Computed values

4H-SiC (P63mc), interstitial Au, 4H polytype, charge +1, on the Si site with 4 C at 1.89 to 1.90 Å, atom: Si with 4 C at 1.83 to 1.95 Å, 1 Au at 2.27 Å and 5 Si at 2.41 to 2.56 Å, part of the defect; PBEsol ΔSCF on r2SCAN geometries (remark: such values missed their lab check; the frozen core may make Si's shifts 10 to 20% too large); Si 2p core-level binding energy shift relative to the average over Si sites in the perfect crystal: 1.61 eV
a-SiO2 on a-InGaZnO4, Si atom (bonded to 3 O at 1.56 to 1.59 Å; 4.1 Å from the defect's centre; 0.6 Å into the amorphous SiO2 from the interface) at an O vacancy with added S (charge +6; 2.8 Å into the amorphous InGaZnO4 from the interface) in a stack; r2SCAN ΔSCF on HSE06 geometries (remark: atoms' shifts narrowly missed their lab check; one small model of the interface; includes a wider rearrangement of the stack; an unsure alignment; atoms move off their sites; the passivant doesn't stay bonded at the defect; the frozen core made Si's shifts 12% too large in test molecules); XPS binding-energy shift of Si 2p from the same atom's defect-free value: 1.80 eV
nitrogen-containing SiO2 on the ±(0001) surfaces of 4H-SiC, Si atom (bonded to 4 C at 1.86 to 1.95 Å; 2.5 Å from the defect's centre; 0.7 Å into the 4H-SiC from the interface at the Si face (0001) of 4H-SiC) at interstitial H (charge 0; spin moment 1 μB; 1.1 Å into the amorphous SiO2 from the interface at the Si face (0001) of 4H-SiC) in a stack; r2SCAN ΔSCF on HSE06 geometries (remark: atoms' shifts narrowly missed their lab check; one small model of the interface; the mean of any spin-split line; the frozen core made Si's shifts 12% too large in test molecules); XPS binding-energy shift of Si 2p from the same atom's defect-free value: -0.07 eV